Simulation summary

[DFT-HSE06] monoclinic hafnium dioxide, C-on-O substitution paired with a Zr-on-Hf substitution (C_O–Zr_Hf), charge +3, spin 1/2, on the O site with 3 Hf at a mean 2.08 Å, about C1 symmetry, nucleus: O with 4 Hf at 2.12 to 2.28 Å, 2.52 Å from the atom with the most spin: ¹⁷O Fermi contact term = -13.5 MHz, ¹⁷O anisotropic HFCC A_aniso (A∥ = A_iso + 2A_aniso) = -3.43 MHz, ¹⁷O NQCC = -1.08 MHz, asymmetry parameter η = 0.47, spin-up minus spin-down electron count in the atom's Voronoi cell = 0.025 electrons, PAW-sphere s spin population of the atom = 0.002 electrons